Computed values

Within LAK on r²SCAN geometries, an In atom (bonded to 5 O; to 6 O without the defect; 2.75 Å from the defect) at interstitial H (charge -1; as a hydroxyl; nearest metals Ga at 2.4 Å, Ga at 2.4 Å, In at 2.6 Å, In at 2.7 Å and In at 2.9 Å) in amorphous InGaZnO4 generated with a cooling rate of 3 K/ps (remark: such values missed their lab check, which had only other elements; a learned potential made the glass; metals trap two of the electrons, and in HSE06 such forms are almost never as stable as charge +1) is found to have a quadrupole coupling constant C_Q of ¹¹⁵In of 380 MHz.